Computed values

PBEsol gives a silicon-on-phosphorus substitution (Si_P) in KPO2H2 (space group C2/c) (1 in 4) a net magnetic moment of the simulation cell (spin only) of 1 μB and a max. atomic spin moment m_s of 0.185 μB.
r2SCAN gives a (100) slab of strontium cobalt technetium oxide Sr2CoTcO6 (space group I4/m) (5.5 Å film) (remark: not the ground state) an electron affinity of 3.68 eV.
AFQMC predicts that CsKPH (space group P3m1) has a crystal binding energy relative to isolated atoms of 2.233 eV/atom.
PBEsol gives B2 YbZn (space group Pm-3m) a density of electronic states g(E) within roughly 0.4 eV on either side of the Fermi level of 4.392 states/eV per atom.
LDA gives a neutral tellurium antisite on the selenium site (Te_Se) (site 2 of 3) in TaWSe3Te (space group Imm2) (24-atom cell) a density of electronic states g(E) within roughly 0.4 eV on either side of the Fermi level of 0.494 states/eV per atom.
PBEsol predicts that a tellurium-on-iodine substitution (Te_I) (next to 3 Cs, 1 In and 2 Rb) in cesium rubidium indium iodide Cs2RbInI4 (space group P2/m) (1 in 16) has a substitutional energy of 2.13 eV.
SevenNet-0+D3(BJ) (machine-learned potential) predicts that an oxygen-on-nitrogen substitution (O_N) in Ga6NP2As3 (space group Pm) (1 in 4) has a substitutional energy of -2.34 eV.
HSE06 gives a neutral barium vacancy (V_Ba) in intermetallic BaMg2Bi2 (space group I4/mmm) (45-atom cell) a calculated maximum bandgap in the neighbourhood of the Fermi energy of 0.467 eV.